Calculated properties

orthorhombic vanadium oxydifluoride (Imm2), 2D sheet, 3 layers by BEEF-vdW => EA 6.13 eV
monoclinic AgGaOS(001) (P21/c), 14.6 Å film by HISS => EA 4.16 eV
monoclinic RbTiSe2(001) (C2/c), 5.5 Å film by HSE03 => EA 3.61 eV
orthorhombic hafnia(100) (Pbcn), 9.8 Å film by GGA-PBEsol => EA 3.26 eV [lab value: HfO2 (phase not stated): electron affinity 2.5 eV]
KLi2Sb, (010) slab, about 14 Å thick (on the ordered crystal's own axes) by GGA-PBEsol => EA 2.01 eV
tetragonal BaLaS2F(100) (P4/nmm), 6.3 Å film by r2SCAN+SOC => EA 3.47 eV
Mg2Cd3Se3Te2 (R3m), (11-20) surface, 6.6 Å film by TM => EA 3.68 eV
orthorhombic Cd2HgSeTe2(010) (Cmc21), 11.7 Å film by TM => EA 4.24 eV
SrCuO6I (P312), (11-20) surface, 10.3 Å film by r2SCAN+D4 => EA 5.74 eV
rhombohedral SrCaNI(11-20) (R-3m), 9.6 Å film by PBEsol+D3(BJ) => EA 1.81 eV
TlHF2 (I4/mcm), (100) surface, 5.9 Å film by HSE => EA 2.86 eV
ZnAlAsS (R3m), (11-20) surface, 7.8 Å film by GGA-PBEsol => EA 3.80 eV
Sr2AgO2Br (R-3m), (11-20) surface, 8.0 Å film by r2SCAN+D3(BJ) => EA 1.43 eV
orthorhombic cesium lead triiodide(110) (Cmcm), 9.0 Å film by HSE12s => EA 2.92 eV
rhombohedral BiSbTe3 (R3m), 2D sheet, 2 layers by rev-vdW-DF2 (remark: doubtful) => EA 4.69 eV
hexagonal YbAuSb(10-10) (P63mc), 8.1 Å film by HSE (remark: doubtful) => EA 4.00 eV
monoclinic TiSnPt2Se8 (Cm), 2D sheet, 1 layer by HSE06+D3 => EA 4.54 eV
Lu2MoO6 (I-42m), (101) surface, 3.9 Å film by GGA-PBEsol => EA 3.27 eV
WSTe (R3m), sheet, 2 layers by r2SCAN+D3(BJ) (remark: doubtful) => EA 3.07 eV
monoclinic MgZn3SeTe3(010) (Cm), 4.3 Å film by HSE => EA 2.75 eV
tetragonal K2MgGeS4(100) (I-42m), 7.6 Å film by WC => EA 3.33 eV
orthorhombic Pb3TeO4I2(010) (Amm2), 11.4 Å film by GGA-PBEsol => EA 4.45 eV
orthorhombic GaSF (Pnnm), 2D sheet, 1 layer by DFT-LDA => EA 5.09 eV
tetragonal ordered Zr0.5Ti0.5O2(100) (P-421m), 7.1 Å film by LDA+U => EA 4.76 eV
tetragonal Zn2OSe(110) (I-42d), 3.6 Å film by HSE => EA 3.17 eV
orthorhombic ordered In0.5Ga0.5N(100) (Pmc21), 8.3 Å film by DFT-LDA => EA 4.86 eV
Cu2Ge3O8 (C2/m), (110) surface, 9.7 Å film by HISS (remark: not the ground state) => EA 4.41 eV
BaVS3 (Cmc21), (110) surface, 5.7 Å film by r²SCAN (remark: doubtful: this method may have relaxed the cell to another structure than the given one) => EA 3.13 eV
rhombohedral CsRbAuCl(11-20) (R3m), 12.0 Å film by GGA-PBEsol => EA 1.93 eV
monoclinic TlInF3(010) (C2/m), 8.7 Å film by GGA-PBEsol => EA 3.48 eV
tetragonal In2GaAlTe4(100) (I-42m), 8.3 Å film by r²SCAN => EA 4.82 eV
tetragonal BaHAt(100) (P4/nmm), 7.1 Å film by HSEsol => EA 1.53 eV